DFT results

KO [Cmce] by SCAN+rVV10 (remark: doubtful: it includes the strain energy of another functional's geometry) => E_f -1.28 eV per atom; vs measured: formation enthalpy = -494.1 kJ/mol for K2O2 (298.15 K)
Sc3SiSe2 [Immm] by PET-OMat-S (machine-learned potential) => E_f -1.36 eV per atom